Calculated properties

Calculations on MgCd6SeTe6 in R3m, #160 with optB86b-vdW yield a calculated widest gap near the Fermi level of 0.642 eV and a calculated gap between filled and empty levels of 0.642 eV.
With vdW-DF2, we obtain for a neutral Mn-site vacancy (V_Mn) in RaMn2O3 (radium manganese oxide) in C2/m, #12 (36-atom cell) a net spin moment of the cell of 2.998 μB and a largest spin moment on one atom of 4.176 μB.
With AM05, we obtain for a neutral Cu vacancy (site 2 of 3) in Cu4Te2S in P21/m (28-atom cell) a density of states within about 0.4 eV of the Fermi level of 0.512 states/eV per atom.
With DFT-r2SCAN, we obtain for Sc3CuZn2CdSi2 in Amm2, #38 a volume of 17.0 Å³ per atom.
Calculations on Ba2Pd2Se3S in Pm, #6 with WC (remark: doubtful: the gap is so narrow that the bands may be crossed or inverted) yield a calculated band gap of 0.10 eV.
With DFT-HSE06, we obtain for the (311) surface plane of L12 Ni3In (6.7 Å film) (remark: doubtful: it includes the strain energy of another functional's geometry) a surface energy of 1.34 J/m².
Calculations on La3AlGa4SnO14 in P3, #143 with MACE-MPA-0 (machine-learned potential) yield a transverse speed of sound in a polycrystal of 2.666 km/s and an elastic Debye temperature of 374.2 K.
With DFT-PBEsol, we obtain for the (010) surface plane of Mg-Ga-Al compound Mg3Ga2Al in Ibam, #72 (21.3 Å film) a surface energy of 0.72 J/m².
Calculations on the (010) surface plane of In3GaNAs3 in Cm, #8 (8.1 Å film) with HSE12s (remark: doubtful: it includes the strain energy of another functional's geometry) yield a surface energy of 0.42 J/m².
With WC, we obtain for a (100) slab of Zr-Sn compound Zr2Sn (about 8 Å thick) a calculated band gap of 0.00 eV.
Calculations on a neutral La-on-Au antisite in La2Rh2Au in P4/mbm (30-atom cell) with DFT-PBEsol yield a density of states within about 0.4 eV of the Fermi level of 0.615 states/eV per atom.
Calculations on a substitutional Pd impurity at the Ti site (Pd_Ti) in A15 Ti3Ir (1 in 24) with DFT-PBEsol yield a density of states within about 0.4 eV of the Fermi level of 1.212 states/eV per atom.
With DFT-PBEsol, we obtain for a neutral In-on-Mg antisite defect (In_Mg) in Mg-Hf-In compound Mg2HfIn in P4/mmm, #123 (32-atom cell, from the pure elements) a defect formation energy of -0.47 eV.
With DFT-PBEsol, we obtain for CaNi4Sb2 (calcium nickel antimonide) in P42/mnm, #136 a volume of 15.9 Å³ per atom.
With SevenNet-l3i5 (machine-learned potential), we obtain for the (001) surface plane of Sr2CuP2O8 in C2/m, #12 (6.3 Å film) (remark: not the ground state) a surface energy of 0.37 J/m².
Calculations on HgZnCd2S4 in Amm2 with DFT-PBEsol yield an energy of formation of -0.54 eV per atom.